formula & space group & case & functional & remark & substitution energy [eV] \\
\hline
WMo$_{3}$CrC$_{5}$ & Amm2 & Cu substituting for Cr (Cu$_\text{Cr}$), substituted fraction x = 1/5 & hybrid DFT (HSE06) & - & 3.04 \\
Pd$_{5}$SnSi & P4/mmm & Ge substituting for Si (Ge$_\text{Si}$), substituted fraction x = 1/4 & hybrid DFT (HSE06) & - & 0.60 \\
Mo$_{6}$SnSe$_{8}$ & R$\bar{3}$ & As substituting for Sn (As$_\text{Sn}$), substituted fraction x = 1/4 & DFT (PBEsol) & - & 1.44 \\
ordered CuGaSe$_{0.5}$Te$_{1.5}$ & C2 & Pb substituting for Ga (Pb$_\text{Ga}$), substituted fraction x = 1/8 & MS-B86bl & doubtful: it includes the strain energy of another functional's geometry & 1.09 \\
A15 Nb$_{3}$Sn & - & Pd substituting for Sn (Pd$_\text{Sn}$), substituted fraction x = 1/8 & DFT (PBEsol) & - & 0.47 \\
Zr2S3Te & C2/m & As substituting for S (site 2 of 3), 1 in 18 & HSE06+D3(BJ) & doubtful: it includes the strain energy of another functional's geometry & 2.45 \\
MgCd$_{2}$Zn$_{4}$S$_{7}$ & Cm & As substituting for S (As$_\text{S}$) (site 6 of 7), substituted fraction x = 1/14 & PET-OMat-S+D3(BJ) (machine-learned potential) & - & 2.67 \\
Ba$_{8}$Pd$_{3}$Cu & R$\bar{3}$m & Pt substituting for Pd (Pt$_\text{Pd}$), substituted fraction x = 1/6 & hybrid DFT (HSE06) & - & -0.60 \\
Rh7In & Fm-3m & Ag substituting for In, 1 in 4 & DFT (r2SCAN) & - & 1.91 \\
Zr$_{4}$CN$_{3}$ & P$\bar{1}$ & P substituting for C (P$_\text{C}$), substituted fraction x = 1/4 & hybrid DFT (HSE06) & doubtful: it includes the strain energy of another functional's geometry & 1.35 \\
θ-TaN & P-6m2 & Cr substituting for Ta, 1 in 18 & DFT (PBEsol) & - & 1.94 \\
MgHf$_{4}$InC$_{2}$ & P$\bar{6}$m2 & Hg substituting for In (Hg$_\text{In}$), substituted fraction x = 1/4 & DFT (PBEsol) & - & 0.33 \\
Hf$_{2}$Mo$_{3}$Ge$_{4}$ & P2$_{1}$/c & As substituting for Ge (As$_\text{Ge}$) (next to 1 Ge, 3 Hf and 5 Mo), substituted fraction x = 1/16 & DFT (r2SCAN) & - & 0.15 \\
Cu3Au-type PtCu$_{3}$ & - & Fe substituting for Cu (Fe$_\text{Cu}$), substituted fraction x = 1/24 & DFT (PBEsol) & - & 0.18 \\
Hg$_{2}$OCl & P$\bar{1}$ & Ga substituting for Hg (Ga$_\text{Hg}$) (2-fold site), substituted fraction x = 1/16 & r²SCAN+rVV10 & - & -1.18 \\
SrIrZnSn & R3m & In substituting for Sn (In$_\text{Sn}$), substituted fraction x = 1/8 & PET-OMAD-S (machine-learned potential) & - & 0.41 \\
InGaAl2P4 & Amm2 & Pb substituting for In, 1 in 4 & hybrid DFT (HSE06) & doubtful: it includes the strain energy of another functional's geometry & 2.10 \\
Sr2CdAsSb & Cmc21 & Si substituting for Sb, 1 in 6 & DFT (LDA) & doubtful: it includes the strain energy of another functional's geometry & 1.81 \\
Ca$_{2}$SnO$_{4}$ & Pbam & Mn substituting for Ca (Mn$_\text{Ca}$), substituted fraction x = 1/8 & r²SCAN+rVV10 & - & 3.13 \\
Cu$_{2}$ZnSiS$_{4}$ & Pc & Ge substituting for Si (Ge$_\text{Si}$), substituted fraction x = 1/4 & optPBE-vdW & doubtful: it includes the strain energy of another functional's geometry & 0.87 \\
CaTi$_{2}$O$_{4}$ & Cmcm & Ba substituting for Ca (Ba$_\text{Ca}$), substituted fraction x = 1/6 & BEEF-vdW & doubtful: it includes the strain energy of another functional's geometry & 1.80 \\
Ti$_{4}$Mo$_{2}$Si$_{5}$ & C2/c & As substituting for Si (As$_\text{Si}$) (next to 4 Mo, 2 Si and 4 Ti), substituted fraction x = 1/20 & hybrid DFT (HSE06) & - & 0.67 \\
Pt$_{6}$Pd$_{2}$B & Fm$\bar{3}$m & Zn substituting for Pt (Zn$_\text{Pt}$), substituted fraction x = 1/24 & vdW-DF2 & doubtful: it includes the strain energy of another functional's geometry & -1.02 \\
Cd5ZnSe3Te3 & P3m1 & P substituting for Te (site 2 of 3), 1 in 9 & r²SCAN+D4 & - & 1.63 \\